| Formula | System | Method | Result |
|---|---|---|---|
| second intermediate in the aqueous cleavage of the Si-N bond of SiCl(OH)2-NHSiH3 (a cluster model of nitride with leftover Cl) by H2PO4⁻ | 3 further explicit waters, etchant at 1 mol/L, associative path; at this point: adduct | ωB97M-V/SMD//B3LYP-D4 | Si-N Wiberg bond order (bond to the leaving group) 0.47; IAO partial charge of the central Si 1.77 e; leaving N atom charge (IAO) -0.94 e |
| third transition structure of water cleaving the Si-N bond of Si(CH3)(NH2)2-NHSiH3 (SiCN cluster model) with help from NH3 in aqueous solution | 3 further explicit waters, etchant at 1 mol/L, associative path; at this point: H transfer | ωB97M-V/SMD//B3LYP-D4 | Si-N Wiberg bond order (bond to the leaving group) 0.51; IAO partial charge of the central Si 1.67 e; leaving N atom charge (IAO) -1.02 e |
| third transition state in the aqueous cleavage of the Si-N bond of Si(NH2)3-NHSiH3 (a cluster model of silicon nitride) by HF with H3PO4 | 3 further explicit waters, etchant at 1 mol/L, its parts already together, associative path; at this point: Si-O forms and H transfer | ωB97M-V/SMD//B3LYP-D4 | Si-N Wiberg bond order (bond to the leaving group) 0.80; IAO partial charge of the central Si 1.81 e; leaving N atom charge (IAO) -1.19 e; forming-bond Si–O Wiberg index 0.09 |
| third intermediate in the aqueous cleavage of the Si-N bond of SiCl(OH)2-NHSiH3 (a cluster model of nitride with leftover Cl) by F⁻ with NH4⁺ | 3 further explicit waters, etchant at 1 mol/L, its parts already together, associative path; at this point: adduct | ωB97M-V/SMD//B3LYP-D4 | Si-N Wiberg bond order (bond to the leaving group) 0.42; IAO partial charge of the central Si 1.79 e; leaving N atom charge (IAO) -0.94 e; Wiberg bond order of the new Si–F bond 0.57 |